DFT results

compound & symmetry & case & functional & bulk elastic modulus [GPa] & expt. \\
\hline
Ni$_2$PdPtSi$_2$ & P2$_1$/m & 2/2 superlattice & PET-OMat-S (machine-learned potential) & 195 & - \\
CrFeNi$_8$ & P4/n & 2/2 superlattice & MEAM (force field) & 184 & - \\
HfZrFe7 & Cm & 1 + 1 superlattice & PET-OMat-S (machine-learned potential) & 150 & - \\
SrAgBi & P6$_3$mc & - & PET-MAD-S 1.6 (machine-learned potential) & 30 & - \\
Hf$_2$Ti$_2$In & Pmmn & 2/2 superlattice & PET-OMat-S (machine-learned potential) & 98 & - \\
TaWAs$_2$ & Pmc2$_1$ & 1/1 superlattice & PET-OMat-S (machine-learned potential) & 161 & - \\
BaSrCaMg & Pmm2 & 3 + 3 superlattice & MACE-MPA-0 (machine-learned potential) & 16 & - \\
BaLaCuSe$_3$ & P2$_1$/m & - & PET-MAD-S 1.6 (machine-learned potential) & 43 & - \\
LiIr2Sn2 & Pmmn & - & MACE-MPA-0 (machine-learned potential) & 110 & - \\
CuHg$_2$BSe$_2$S$_2$ & C2 & 1/1 superlattice & MACE-MPA-0+D3(BJ) (machine-learned potential) & 64 & - \\
MgZnO2 & P3m1 & 3 + 3 superlattice & r²SCAN & 137 & - \\
ordered Mo$_{0.5}$W$_{0.5}$Fe$_3$ & Amm2 & 1/1 superlattice & EAM (force field) & 208 & - \\
Ta$_2$Nb$_2$FePt & Cmmm & 2/2 superlattice & GGA-PBEsol & 231 & - \\
TaV$_5$ & P$\bar{3}$m1 & - & PET-OMat-S (machine-learned potential) & 166 & - \\
In2SbAs & P4/mmm & 1 + 1 superlattice & GGA-PBEsol & 62 & - \\
rock-salt PbS & - & - & r²SCAN & 58 & bulk modulus = 62 GPa (298 K, adiabatic) \\